crystal; space group; system; method; remark; E_surf [J/m2]
Ni2Ti3Si4 (001); C2/m; 6.8 Å film; DFT-r2SCAN; -; 2.09
Fe3CoPtNi; P4mm; (110) surface, 5.6 Å film; PET-OMat-S (machine-learned potential); -; 2.23
Fe4B3 (001); C2/c; 3.7 Å film; DFT-r2SCAN; doubtful: it includes the strain energy of another functional's geometry; 3.35
Ga2PdPtZr2 (11-20); P-6m2; 4.5 Å film; DFT-r2SCAN; -; 1.73